Simulation summary

Task: estimate the TASK result for H_i near the o-Hf0.5Zr0.5O2(100)/a-SiO2 interface (1.8 Å into the amorphous SiO2 from interface 1, bonded to 1 O at charge +1, bonded to 1 Si at charge -1) (remark: one site in one model; a metastable level in HSE06; the H stays a proton, with its electrons on the stack's own atoms; the same calculation in HSE06 missed its lab check).
Answer: Et − EV (+1/0, o-Hf0.5Zr0.5O2) 4.67 eV and Et − EV (0/-1, o-Hf0.5Zr0.5O2) 1.22 eV